DFT results

Task: estimate the DFT-HSE06 result for the (101̄0) surface of Fe1 Mn1 Si1 in P6̄2m (5.5 Å slab) (remark: doubtful: it includes the strain energy of another functional's geometry).
Answer: surface energy 1.89 J/m²